DFT results

hydrogenated amorphous SiCN with 39 atomic percent hydrogen (simulated as Si36N22C28H54), reaction Si-N + NH3 → Si-NH2 + H-N of one molecule with one Si-N bond, at one 1.79 Å bond picked for a low product, with the attacked Si bonded to 4 N, and the leaving N to 3 Si at angles of 112° and 127° to the bond; PBE0-D3(BJ) on r2SCAN+rVV10 geometries (remark: not checked against measurements; the glass is a bond-switching model); energy of the pre-reaction complex relative to the gas-phase molecule and the bare glass: -0.39 eV
OSG (SiCOH) with two methyl groups per three Si atoms (modeled as Si27C18O45H54), reaction Si-CH3 + NH3 → Si-NH2 + CH4 of one molecule with one Si-CH3 bond, at one 1.83 Å bond picked for a low transition state, with the attacked Si bonded to 3 O and 1 C, and the leaving C to 3 H and 1 Si at angles of 110°, 110° and 113° to the bond; r2SCAN+rVV10 (remark: not checked against measurements; the glass is a bond-switching model); energy of the pre-reaction complex relative to the gas-phase molecule and the bare glass: 0.31 eV